compound, space group, system, functional, remark, result
CoS2Cl2, C2/m, "P(S) defect (3-fold site), sublattice concentration 1/12", r2SCAN, doubtful, net magnetic moment of the simulation cell (spin only) 1 μB; maximum local spin moment 0.274 μB
Ra2AsI, R-3m, "I(i)⁰ defect, supercell of 28 atoms", rev-vdW-DF2, -, net magnetic moment of the simulation cell (spin only) 1 μB
Sr2SbBr, R-3m, "Va(Br)⁰ defect, supercell of 28 atoms", r2SCAN, doubtful, net magnetic moment of the simulation cell (spin only) 1.002 μB
Na3Sr3La3O2F16, P1, far pair, r²SCAN+D4, -, net magnetic moment of the simulation cell (spin only) 2 μB; maximum local spin moment 0.901 μB
beta-B2O3, -, "Br(O) defect (3-fold site), sublattice concentration 1/18", PBEsol, -, net magnetic moment of the simulation cell (spin only) 1 μB; maximum local spin moment 0.131 μB
In8N3P2As3, Pm, "Va(P)⁰ defect (site 2 of 2), supercell of 32 atoms", HSE06, doubtful, net magnetic moment of the simulation cell (spin only) 0.500 μB; maximum local spin moment 0.059 μB
BaLa2O4, Cmcm, "P substituting for O (next to 2 Ba and 2 La), 12.5% P", r²SCAN+D3(BJ), doubtful, net magnetic moment of the simulation cell (spin only) 0.143 μB; maximum local spin moment 0.099 μB
CdCo2F6, P-31m, "Ga(Co) defect, sublattice concentration 1/6", PBEsol, doubtful: it relaxed to a cell whose proportions differ from the given one's by over 8%, net magnetic moment of the simulation cell (spin only) 14.07 μB; maximum local spin moment 2.516 μB
Sc2ZnO4, R3m, "Ti(Sc) defect (4-fold site), sublattice concentration 1/8", BLYP, -, net magnetic moment of the simulation cell (spin only) 1 μB; maximum local spin moment 0.591 μB
Mo3VTe8, P-6m2, "Sb(Te) defect (site 3 of 4), sublattice concentration 1/24", LDA, "doubtful: the moment doesn't fit the electron count, so bands are partly filled on this k-mesh", net magnetic moment of the simulation cell (spin only) 2.738 μB; maximum local spin moment 1.176 μB
ordered In0.25Al0.75P0.25As0.75, P3m1, "Va(As)⁰ defect (site 4 of 6), supercell of 48 atoms", HSE06, doubtful, net magnetic moment of the simulation cell (spin only) 1 μB
Mn2HfWO8, Cmmm, "F(O) defect (next to 2 Mn and 1 W), sublattice concentration 1/16", B3LYP, not the ground state, net magnetic moment of the simulation cell (spin only) 17 μB; maximum local spin moment 4.130 μB
Fe3Ni, P2/m, -, HSEsol, -, net magnetic moment of the simulation cell (spin only) 38.68 μB; maximum local spin moment 3.087 μB
Cu2Ti3O8, C2/m, "Va(Ti)⁰ defect (site 1 of 2), supercell of 26 atoms", WC, not the ground state, net magnetic moment of the simulation cell (spin only) 0.013 μB; maximum local spin moment 0.002 μB
H6CoN2Cl2, Imma, "Va(Cl)⁰ defect, supercell of 44 atoms", PBEsol+SOC, "doubtful: the moment doesn't fit the electron count, so bands are partly filled on this k-mesh", net magnetic moment of the simulation cell (spin only) 5.444 μB; maximum local spin moment 1.990 μB; max. abs. orbital moment on a single atom 0.192 μB
CaCu2O3, Pmmn, "Cr(Ca) defect, sublattice concentration 1/8", r2SCAN, doubtful, net magnetic moment of the simulation cell (spin only) 3.328 μB
LuTi7Co8, Fd-3m, well-separated dopants, r2SCAN, doubtful, net magnetic moment of the simulation cell (spin only) 13.3 μB
MgAg2SnS4, P-42m, "Cl(S) defect, sublattice concentration 1/16", r²SCAN+D3(BJ)-ATM, -, net magnetic moment of the simulation cell (spin only) 1 μB; maximum local spin moment 0.191 μB
LaBiO3, R-3, "Va(Bi)⁰ defect, supercell of 30 atoms", optB88-vdW, -, net magnetic moment of the simulation cell (spin only) 1 μB; maximum local spin moment 0.178 μB
Ba2Mn2As2O, C2/m, "Cl(O) defect, sublattice concentration 1/4", r2SCAN, doubtful, net magnetic moment of the simulation cell (spin only) 0.001 μB; maximum local spin moment 4.012 μB
γ-Y2Si2O7, P2_1/c, "In(Si) defect, sublattice concentration 1/8", r2SCAN, -, net magnetic moment of the simulation cell (spin only) 1 μB; maximum local spin moment 0.209 μB
Mg2C, Fm-3m, "Pb substituting for Mg, 1 in 32", PBEsol, doubtful, net magnetic moment of the simulation cell (spin only) 0.222 μB; maximum local spin moment 0.031 μB
delafossite YCuO2, R-3m, "Rh(Cu) defect, 25% Rh doping", GAM, -, net magnetic moment of the simulation cell (spin only) 2 μB
CaGeTe2, Pm, "Al(Ge) defect, sublattice concentration 1/8", HSE06, -, net magnetic moment of the simulation cell (spin only) 1 μB; maximum local spin moment 0.271 μB